First-principles data

| formula | symmetry | case | theory | result |
|---|---|---|---|---|
| PbTaCSn | P3m1 | - | PBEsol | heat of formation 0.53 eV/atom |
| SrSnS2 | P21/c | - | r2SCAN | calculated minimum vertical band gap 1.526 eV |
| Pb2HfSnO6 | I4mm | under 6 GPa pressure | HSE06@PBE | calculated minimum vertical band gap 3.784 eV |
| KAg2BN2 | I4/mmm | - | PET-OMat-S (machine-learned potential) | volume 15.5 A^3/atom |